First-principles data

Calculations on a Ga atom (bonded to 4 O at 1.80 to 1.90 Å) (the lower in coupling of 2 such) in InGaZnO$_4$ (amorphous, quench rate = 270 K/ps) (pristine structure from quench run 7) with HSE06 on r2SCAN geometries (remark: such values missed their lab check; a learned potential made the glass) yield a ⁷¹Ga QCC (C_Q) of -17.8 MHz.
With HSE06 on r2SCAN geometries, we obtain for a Ga atom (neighbours O at 1.90, 1.92, 1.95 and 1.98 Å; H at 1.57 Å; nearest metal Ga at 2.83 Å; 1.57 Å from the defect) at interstitial H (charge -1; as H on metal; nearest metals Ga at 1.6 Å, Ga at 2.3 Å, Ga at 2.6 Å, Ga at 2.7 Å and Ga at 3.1 Å) in amorphous Ga$_2$O$_3$ (remark: such values missed their lab check; a learned potential made the glass; usually not the lowest form at this charge; includes a lasting rearrangement of the glass) a ⁷¹Ga QCC (C_Q) of -26.5 MHz and an EFG asymmetry parameter η of 0.72.